{"formula": "Si(100)-(2×1) with 0.5 ML OH and 0.5 ML H (one of each on every dimer, OH all on one side of the row)", "case": "band of the Si-H stretch of SiH bonded to three Si (4 modes per cell), 1.2 nm² cell", "xc": "GGA-PBEsol", "remark": "not checked against measurements; rough, from few k-points", "absolute IR intensity A per cell (E ∥ surface, both directions summed) [km/mol]": 77}
{"formula": "α-cristobalite SiO2(101) with 4.9 single silanols per nm²", "case": "band of the Si-O stretch of OH bonded to Si (mixed with the motion of the slab's own bonds; bend of OH bonded to Si; one mode per cell) at the reacting site before the step O-HfCl3* + N2H4 → O-HfCl2(NHNH2)* + HCl (earlier: HfCl4 binds at O-H and loses Cl as HCl), 1.6 nm² cell", "xc": "GGA-PBEsol", "remark": "not checked against measurements; rough, from few k-points", "absolute IR intensity A per cell (E ∥ surface, both directions summed) [km/mol]": 37}